{"compound": "hexagonal La2O3", "space_group": "P-3m1", "system": "Si on La's site next to interstitial O, charge -1, on the O site with 4 La at 2.37 to 2.45 Å, atom: O with 1 Si at 1.68 Å and 3 La at 2.63 to 2.77 Å, 1.7 Å from the defect", "method": "r2SCAN meta-GGA", "ground-state q_Bader(O) [e]": -1.56, "Bader charge difference Δq of O (defective minus pristine crystal) [e]": -0.20}
{"compound": "OH-terminated amorphous HfO2 (6.7 OH nm⁻²)", "system": "surface O atom (bonded to Hf, and to Hf of the adsorbate; 0.1 Å below the adsorbate-free surface's top heavy atom) beside the adsorbed product of the step O-H* + O-Hf(C5H5)(NMe2)2* → (O)2Hf(C5H5)(NMe2)* + HNMe2 (earlier: HfCp(NMe2)3 binds at O-H and loses NMe2 as HNMe2), surface concentration Γ = 0.84 nm⁻²", "method": "r2SCAN on r2SCAN+rVV10 geometries", "remark": "one small patch, and a learned potential made the glass; the product may have lower forms", "ground-state partial charge on O from Bader analysis [e]": -1.20, "Bader atomic charge q(O) in the core-hole final state, hole charge counted [e]": -0.72}
{"compound": "OH-terminated amorphous SiO2 (4.1 OH nm⁻²)", "system": "surface O atom (bonded to Si, and to Al of the adsorbate; 0.6 Å below the adsorbate-free surface's top heavy atom; one of 2 alike) beside the adsorbed product of the step O-H* + O-AlBr2* → (O)2AlBr* + HBr (earlier: AlBr3 monomer binds at O-H and loses Br as HBr), surface concentration Γ = 0.69 nm⁻²", "method": "r2SCAN on r2SCAN+rVV10 geometries", "remark": "one small patch, and a learned potential made the glass; the surface is metastable, as it has a lower form; the product may have lower forms", "ground-state partial charge on O from Bader analysis [e]": -1.61, "Bader atomic charge q(O) in the core-hole final state, hole charge counted [e]": -0.89, "max–min spread in initial-state O 1s chemical shifts among like atoms [eV]": 0.19}
{"compound": "monoclinic ZrO2", "space_group": "P21/c", "system": "Ca on Zr's site next to interstitial F, charge -3", "method": "r2SCAN meta-GGA", "O Bader charge averaged over 2 atoms located 3.1 Å from the center of the defect [e]": -1.35, "Bader charge of one Zr atom 3.2 Å from the defect center [e]": 2.67, "Bader charge of one O atom 3.3 Å from the defect center [e]": -1.33, "Bader charge of one O atom 3.4 Å from the defect center [e]": -1.34, "Bader charge of one O atom 3.6 Å from the defect center [e]": -1.36, "Bader charge of one O atom 3.7 Å from the defect center [e]": -1.36}
{"compound": "hydroxyl-covered wurtzite-type ZnO(0001) bearing 5.6 bridge-bonded OH groups per square nanometer", "system": "surface O atom (bonded to H and 2 Zn; accepting an H bond from O; 0.1 Å above the adsorbate-free surface's top heavy atom) beside intact adsorbed SiH2I2, surface concentration Γ = 0.92 nm⁻²", "method": "r2SCAN on r2SCAN+rVV10 geometries", "remark": "the slab has an unscreened polarization field; at best metastable, as a reacted form is lower; a bond of the surface opens", "ground-state partial charge on O from Bader analysis [e]": -1.29, "Bader atomic charge q(O) in the core-hole final state, hole charge counted [e]": -0.82}
{"compound": "ZrSiO4", "space_group": "I41/amd", "system": "P on Si's site next to Y on Zr's site, charge 0", "method": "r2SCAN meta-GGA", "O Bader charge averaged over 2 atoms located 1.3 Å from the center of the defect [e]": -1.51, "O Bader charge averaged over 2 atoms located 2.4 Å from the center of the defect [e]": -1.51, "O Bader charge averaged over 2 atoms located 2.8 Å from the center of the defect [e]": -1.49, "O Bader charge averaged over 2 atoms located 2.9 Å from the center of the defect [e]": -1.50, "O Bader charge averaged over 2 atoms located 3.7 Å from the center of the defect [e]": -1.50, "Bader charge of one Si atom 4.5 Å from the defect center [e]": 3.19}
{"compound": "bare Ge(100) in the p(2×2) buckled-dimer reconstruction", "system": "O atom (bonded to Mo) of intact adsorbed MoOCl4, surface concentration Γ = 0.78 nm⁻²", "method": "r2SCAN on r2SCAN+rVV10 geometries", "remark": "at best metastable, as a reacted form is lower; less sure, as electrons probably drifted into a level that the hole pulls down", "Bader atomic charge q(O) in the core-hole final state, hole charge counted [e]": -0.46, "adsorbate Bader electron gain in the core-hole state (overstates charge transfer)": 0.49}
{"compound": "hydroxylated anatase TiO2(001) surface (4.7 terminal OH/nm²)", "system": "surface O atom (bonded to Ti, and to Ti of the adsorbate; 0.3 Å above the adsorbate-free surface's top heavy atom) beside the adsorbed product of the step O-H* + Ti(OEt)4 → O-Ti(OEt)3* + EtOH, surface concentration Γ = 0.78 nm⁻²", "method": "r2SCAN on r2SCAN+rVV10 geometries", "remark": "the real surface's full reconstruction is left out; the product may have lower forms", "ground-state partial charge on O from Bader analysis [e]": -1.06, "Bader atomic charge q(O) in the core-hole final state, hole charge counted [e]": -0.69}
{"compound": "hydroxylated α-Al2O3(0001) slab carrying 15.3 bridging OH groups per square nanometer of surface", "system": "O atom (in C4H10AlO3; bonded to H, O and Al; donating an H bond to O) of the adsorbed product of the step O-AlEt2* + O3 → O-AlEt(CH2CH2-OOOH)* (earlier: AlEt3 monomer binds at O-H and loses Et as C2H6), surface concentration Γ = 0.73 nm⁻²", "method": "r2SCAN on r2SCAN+rVV10 geometries", "remark": "the product may have lower forms", "ground-state partial charge on O from Bader analysis [e]": -0.76}
{"compound": "HfZrO4 (HZO)", "space_group": "Pc, #7", "system": "Sc-H pair (Sc_Hf–H_i), 0 charge state, polar o-phase, Hf and Zr ordered on alternate (001) planes", "method": "r2SCAN meta-GGA", "Bader charge of one O atom 3.1 Å from the defect center [e]": -1.33, "Bader charge of one Zr atom 3.1 Å from the defect center [e]": 2.65, "Bader charge of one Hf atom 3.1 Å from the defect center [e]": 2.64, "Bader charge of one Hf atom 3.2 Å from the defect center [e]": 2.65, "Bader charge of one O atom 3.2 Å from the defect center [e]": -1.35, "O Bader charge averaged over 2 atoms located 3.6 Å from the center of the defect [e]": -1.35}
{"compound": "clean β-Ga2O3(010) surface", "system": "surface O atom (bonded to H and 2 Ga; level with the adsorbate-free surface's top heavy atom) beside the adsorbed product of the step NH3 → NH2* + H* (NH3 dissociates at a bond to H), surface concentration Γ = 0.73 nm⁻²", "method": "r2SCAN on r2SCAN+rVV10 geometries", "remark": "the surface is metastable, as it has a lower form; the product may have lower forms", "ground-state partial charge on O from Bader analysis [e]": -1.28, "Bader atomic charge q(O) in the core-hole final state, hole charge counted [e]": -0.81}
{"compound": "clean β-Si3N4(0001) surface", "system": "O atom (in C3H7O; bonded to C, and to Si of the surface) of reacted AlMe2(OiPr) (split into Al (on N), 2 × CH3 (on Si) and C3H7O (on Si)), surface concentration Γ = 0.67 nm⁻²", "method": "r2SCAN on r2SCAN+rVV10 geometries", "remark": "the surface is metastable, as it has a lower form; other products may be lower", "ground-state partial charge on O from Bader analysis [e]": -1.44, "Bader atomic charge q(O) in the core-hole final state, hole charge counted [e]": -0.83, "adsorbate Bader electron gain in the core-hole state (overstates charge transfer)": 0.20}